Calculated properties

Y2Ir3Ga in P63/mmc, neutral iridium monovacancy, 36-atom supercell, elemental reference states by SevenNet-0 (machine-learned potential) → formation energy 2.07 eV
TaRu2RhAl2 in P4mm, neutral tantalum monovacancy (8-fold site), 48-atom supercell, elemental reference states by r2SCAN+SOC (remark: doubtful: it includes the strain energy of another functional's geometry) → formation energy 4.05 eV
FeCuBi2O6 in R3 by HSE06 (remark: not the ground state; doubtful) → computed widest gap near the Fermi level 1.166 eV, computed gap between filled and empty levels 1.166 eV, largest spin moment on one atom 4.018 μB
MgCdZn2Se4 in Pmm2 by DD-r2SCANH → computed widest gap near the Fermi level 2.813 eV, computed gap between filled and empty levels 2.813 eV
Al3GaTe10 in P1 by PET-OMAD-S+D3(BJ) (machine-learned potential) → bulk modulus 30 GPa
Ba2AuO2Br in R-3m by SCAN+rVV10 (remark: doubtful) → hole mass (harmonic mean over directions) 4.363 m_e
(10-10)-oriented Mg4Rh2PtAu surface in R-3m, 5.1 Å thick by BEEF-vdW (remark: doubtful: it includes the strain energy of another functional's geometry) → surface energy 1.55 J/m²
diamond (carbon) by PET-OMAD-S (machine-learned potential) → longitudinal speed of sound in a polycrystal 17.21 km/s, transverse speed of sound in a polycrystal 11.51 km/s, elastic Debye temperature 2108 K [measured: longitudinal speed of sound = 18.5 km/s (diamond, natural diamond), transverse speed of sound = 12.304 km/s (cubic, 0 K), Debye temperature = 2230 K (diamond, limit as T approaches 0 K)]
UPdSn in P63/mmc, (10-10) surface, 4.3 Å film by PBEsol+D3(BJ) → density of states within about 0.2 eV of the Fermi level 1.979 states/eV per atom, spin polarisation near the Fermi level 48.20 %, largest spin moment on one atom 2.276 μB
Sr2GaSbP in P21/m, (010) surface, 8.8 Å film by r2SCAN-L → ionization potential 3.92 eV
SrYPb6 in Fm-3m, tin atom occupying a lead lattice site, 1 of 24 replaced by MS1 (remark: doubtful) → density of states within about 0.4 eV of the Fermi level 0.430 states/eV per atom
V5Co8 in R-3m by MEAM (force field) → elastic constant C44 72.68 GPa, Poisson's ratio (Hill average) 0.306, longitudinal speed of sound in a polycrystal 5.881 km/s, transverse speed of sound in a polycrystal 3.108 km/s, elastic Debye temperature 453.8 K